DFT results

According to r2SCAN+rVV10, the reaction Si-H + H2O → Si-OH + H2 of one molecule with one Si-H bond in amorphous SiCN:H dielectric whose H atomic fraction is 39% (represented by Si36N22C28H54) (typical-bond average, N = 3) (remark: barely checked against measurements; the glass is a bond-switching model; probably about 0.2 eV too low, to judge by coupled cluster on molecules) has a transition-state energy (relative to the free gas and the empty glass) of 1.44 eV and an activation barrier (from the molecule's lowest state beside the bond) of 1.94 eV.
According to HSE06 on r2SCAN+rVV10 geometries, a substrate-free HfO2 film 4 cation layers thick, cut parallel to the (110) plane of the tetragonal P42/nmc crystal (indices based on a 3.6 × 3.6 × 5.2 Å unit cell, F substituted for 2 O per 26 Å² on each face, 2 F per O removed) (remark: not checked against measurements; the film left that phase as it relaxed, and what it became depends on the search; the bare film was held to its symmetry) has an energy change from the bare film (per O replaced by 2 F, taking up HF and giving off H2O, negative if favorable) of -3.056 eV.
According to PBEsol, delta-HfN (remark: not checked against measurements) has a squared Drude plasma energy of 86.8 eV².
At the LAK on r2SCAN geometries level, an O atom (bonded to 2 In, 1 Ga and 1 Zn; 2.90 Å from the defect) at an O vacancy holding two H (charge 0; as two H on metals; the missing O was bonded to 2 Ga and 2 Zn; nearest metals Ga at 1.8 Å, Zn at 2.1 Å, Ga at 2.7 Å, Zn at 2.7 Å and Zn at 3.6 Å) in low-density a-InGaZnO4 model with ρ = 5.24 g·cm⁻³ (remark: such values missed their lab check; a learned potential made the glass; includes a lasting rearrangement of the glass) shows a quadrupole coupling C_Q of ¹⁷O of -2.22 MHz.
According to rev-vdW-DF2, Mo in place of one Rh atom 1.8 Å below the Rh(100) surface (remark: this method missed its lab check on pure metals) has a substitution energy (Mo taken from solid Mo, Rh returned to solid Rh) of -1.27 eV and a segregation energy (from the like site 3.7 Å deep, negative if this site is favored) of -0.45 eV.
At the CCSD(T)//ωB97X-D3(BJ) level, the gas-phase ion-pair formation e⁻ + MoMe(CO)3 → MoMe(CO)2⁻ + CO⁺ + e⁻ (remark: not checked against measurements; a ground state's spin is unsure) shows a thermochemical threshold energy at 0 K of 13.87 eV.
According to ωB97M(2)//PBE0-D3(BJ), the gas-phase reaction BeMe2 → BeMe + Me (remark: not checked against measurements) has a bond dissociation enthalpy at 298 K of 390.0 kJ/mol.
At the HSE06 (partly with r2SCAN force constants) + T-matrix and Boltzmann transport level, Si_Ga in wurtzite GaN (P63mc) (defect charge +1, conc. 1E20 cm-3, temp. 300 K, relaxation-time approx., w/o free-carrier scattering) (remark: the same calculation in r2SCAN missed its lab check on dopants that give free carriers; the defect's scattering is probably a little low) shows a phonon frequency (below which 50% of the heat is carried) of 2.4 THz and a phonon mean free path (below which 50% of the heat is carried) of 750 nm.
At the transition-state theory on r2SCAN+rVV10 level, the etch step (*O)SiF3 + CH2F2(g) → *OCH2F + SiF4(g) (CH2F2 breaking the last Si-O back bond; once the site has reacted with 2 HF) on SiO2 (amorphous, OH surface density 4.1/nm²) (scission of the 1.60 Å bond at the Si with starting bonds Si-F 1.56, 1.57, 1.57 Å and Si-O 1.60 Å, in-plane cell area 1.45 nm²) (remark: this method missed its lab check on barriers; one patch of a glass that a learned potential made; one site of one small amorphous model; the surface is metastable, as it has a lower form) shows a log10 of the rate of crossing the barrier in s⁻¹ (from the gas at 1 Torr, per free site, 25 °C) of -27.1, a log10 of the rate of crossing the barrier in s⁻¹ (from the gas at 1 Torr, per free site, 250 °C) of -15.0, a log10 of the rate of crossing the barrier in s⁻¹ (from the gas at 1 Torr, per free site, 600 °C) of -8.3, a log10 of the rate constant of crossing the barrier in s⁻¹ (from the adsorbed state, 25 °C) of -22.1, a log10 of the rate constant of crossing the barrier in s⁻¹ (from the adsorbed state, 250 °C) of -7.8 and a log10 of the rate constant of crossing the barrier in s⁻¹ (from the adsorbed state, 600 °C) of -0.1.
According to r2SCAN+rVV10, Hf0.5Zr0.5O2:Ca (Pca2₁, 3.12% cation-site substitution, 1.56% of O sites vacant for charge balance) ((111) film, biaxial strain ε = 0%, one quasi-random cation arrangement in a Zr16Hf15CaO63 cell) has a mean Born effective charge of Ca of 2.54 e, a mean Born effective charge of Hf of 5.22 e, a mean Born effective charge of Zr of 5.30 e and a mean Born effective charge of O of -2.63 e.
According to PBEsol on r2SCAN geometries, W_Os in Os (P63/mmc) (remark: not checked against measurements) has a solution energy (against bulk W) of -0.32 eV.
According to RPBE, Si dangling bond back-bonded to one Ge, one O and one Si near the interface of HfO2/SiO2 on Si0.75Ge0.25(001) pseudomorphically strained to Si (0.6 Å into the Si0.75Ge0.25 from interface 1, the upper (001) face of Si0.75Ge0.25 against SiO2, total charge 0, reaction: Si-H + HCl → Si-Cl + H2) (remark: one path at one site in one model; an end point may not be fully relaxed; not checked against measurements) has a forward barrier of 2.82 eV, a reverse barrier of 2.11 eV and a reaction energy (final less initial state) of 0.71 eV.